DFT results

According to HSE, interstitial As in C (Fd-3m) (remark: this charge state isn't settled) has a nearest-neighbour As–C distance, charge state +2 of 1.74 Å and a nearest-neighbour As–C distance, charge state +1 of 1.70 Å.